Calculated properties

When EtOH adsorbed on hydroxylated tetragonal SrTiO3(001), SrO-ended, with 3.3 OH that bridge two Sr and 3.3 lattice OH per nm² (coverage 0.83 per nm², reacted: split into C2H5O (on Sr) and H (on O), 1 O-H bond opened) is calculated with r2SCAN+rVV10 (remark: not checked against measurements; the real surface's reconstruction is left out; the surface is metastable, as it has a lower form; other products may be lower), the reactive adsorption energy from the gas (negative if exothermic) is -1.22 eV. When SiH3(NiPr2)/wz-ZnO(10-10) (clean) (coverage 0.75 per nm², reacted: split into SiC6H16N (on O and Zn) and H (on Zn), 1 Si-H bond opened) is calculated with ωB97M-V//r2SCAN+rVV10 (remark: not checked against measurements; other products may be lower), the reactive adsorption energy from the gas (negative if exothermic) is -2.70 eV. We ran ωB97M-V//r2SCAN+rVV10 on HNMe2 adsorbed on hydroxylated α-Al2O3(0001), with 5.1 terminal OH and 5.1 bridging OH per nm² (coverage 0.73 per nm², reacted: C2H8N (with H from the surface, unbound)) (remark: not checked against measurements; other products may be lower) and found that its reactive adsorption energy from the gas (negative if exothermic) is -1.89 eV. When HCOOH on the bare GaN(10-10) surface (coverage 1.01 per nm², reacted: split into CHO2 (on Ga) and H (on N), 1 O-H bond opened) is calculated with r2SCAN+rVV10 (remark: not checked against measurements; other products may be lower), the reactive adsorption energy from the gas (negative if exothermic) is -3.30 eV. When (H3Si)3N adsorbed on pristine AlN(10-10) (coverage 1.08 per nm², reacted: split into Si3NH7 (on N) and 2 × H (on Al), 2 Si-H bonds opened) is calculated with r2SCAN+rVV10 (remark: not checked against measurements; other products may be lower), the reactive adsorption energy from the gas (negative if exothermic) is -5.32 eV. When Hf(NEtMe)4 adsorbed on fluorinated rutile SnO2(110), with 4.7 terminal F and 4.7 bridging F per nm² (coverage 0.58 per nm², reacted: its Hf on 2 F, rearranged, and in the adsorbate 1 N-N bond formed) is calculated with rev-vdW-DF2//r2SCAN+rVV10 (remark: not checked against measurements; electrons probably enter the slab's conduction band, so it's sensitive to the cell and method; depends on the slab's thickness; other products may be lower), the reactive adsorption energy from the gas (negative if exothermic) is -3.92 eV. We ran r2SCAN+rVV10 on Ta(NMe2)5 adsorbed on bare θ-TaN(0001), ending in Ta (coverage 1.12 per nm², reacted: split into TaC8H23N4 (on Ta), C2H6N (on Ta) and H (on Ta), 1 Ta-N and 1 C-H bonds opened) (remark: this method missed its lab check; the surface is metastable, as it has a lower form; other products may be lower) and found that its reactive adsorption energy from the gas (negative if exothermic) is -5.02 eV. We ran rev-vdW-DF2 on MeOH adsorbed on bare Nb(110) (coverage 0.81 per nm², reacted: split into CH3O (on Nb) and H (on Nb), 1 O-H bond opened) (remark: the same calculation in r2SCAN+rVV10 missed its lab check; other products may be lower) and found that its reactive adsorption energy from the gas (negative if exothermic) is -3.14 eV.